DFT results

formula & space group & system & theory & result \\
\hline
PdNi2Al & P4/mmm, No. 123 & -1% axial strain in the [001] direction & HISS & lowest optical phonon at the zone centre (negative if imaginary) 142.4 cm⁻¹ \\
Ti4RhCu & Cmmm & - & MACE-MPA-0 (machine-learned potential) & lowest optical phonon at the zone centre (negative if imaginary) 117.2 cm⁻¹ \\
Rb2AuF & Cmcm, No. 63 & - & CAM-B3LYP & lowest optical phonon at the zone centre (negative if imaginary) -73.10 cm⁻¹ \\
TiNbCuAl5 & P4/mmm & - & DFT-PBEsol & lowest optical phonon at the zone centre (negative if imaginary) 55.37 cm⁻¹ \\
PdCu4Sb & F-43m, No. 216 & shear strain of +2.25% between the [001] and [110] directions & DFT-PBEsol & lowest optical phonon at the zone centre (negative if imaginary) 31.05 cm⁻¹ \\
ordered Si0.5Ge0.5 & P-6m2, No. 187 & - & DFT-PBEsol & lowest optical phonon at the zone centre (negative if imaginary) 60.21 cm⁻¹ \\
Ra2LaBiO6 & C2/m, No. 12 & - & DFT-r2SCAN & lowest optical phonon at the zone centre (negative if imaginary) 34.71 cm⁻¹; mean electronic relative permittivity 4.500; long-wavelength refractive index (mean over directions) 2.121 \\
VCu2 & Immm & - & DFT-HSE06 & lowest optical phonon at the zone centre (negative if imaginary) 116.6 cm⁻¹ \\